α-PbO, Zr-on-Pb substitution, 1-in-16 replacement | r2SCAN+rVV10 | unit-cell edge length a: 3.988 angstrom | cell parameter along the c axis: 4.914 angstrom | average nearest-neighbor distance at the 4-coordinate dopant site: 2.046 angstrom | per-atom volume change ΔV/V0: -1.449 %
Zr₃TiS₈, P-on-S substitution (next to 1 Ti and 2 Zr) in a sheet, 1-in-24 replacement | r²SCAN | work function φ: 6.65 eV
MnAl [P4/mmm], Ni substituting for Mn, 25% Ni | r²SCAN | electronic DOS in a window of about ±0.4 eV centered on the Fermi energy: 0.527 states/eV per atom | spin polarization near EF: -18.50 % | total magnetic moment per cell: 8.714 μ_B | largest local spin magnetic moment μ_spin: 3.002 μ_B
Ti5VC3 [Cmmm], neutral V vacancy, 36-atom cell, from the pure elements | vdW-DF2 (remark: doubtful: it includes the strain energy of another functional's geometry) | defect formation energy: 3.57 eV